aminated monoclinic HfO2(001), with 3.8 bridging NH2 and 3.8 bridging OH per nm², band of the antisymmetric N-H stretch of NH2 bonded to two Hf (4 modes per cell), 1.1 nm² cell by rev-vdW-DF2 (remark: such values missed their lab check in r2SCAN+rVV10) -> harmonic vibrational frequency (intensity-weighted average) 3456 cm⁻¹
boron monoarsenide [F-43m, #216], slip by 1/2[1-10] on (111), in the shuffle set, with 10×10²⁰ free holes per cm³ by PBEsol on r²SCAN geometries (remark: not checked against measurements) -> unstable stacking fault energy γ_usf with in-plane relaxation also allowed 2695 mJ/m²
non-crystalline In–Ga–Zn oxide with [In]:[Ga]:[Zn] = 2:2:1, O atom (bonded to 2 In, 1 Ga and 1 Zn at 1.87 to 2.59 Å), defect-free, quenched sample 2 by LAK on r²SCAN geometries (remark: such values missed their lab check; a learned potential made the glass) -> C_Q(¹⁷O) -3.08 MHz
gas-phase dissociative electron attachment e⁻ + TiMe → Ti⁻ + CH3 by CCSD(T)//ωB97X-D3(BJ) (remark: not checked against measurements) -> thermodynamic threshold energy at 0 K 2.09 eV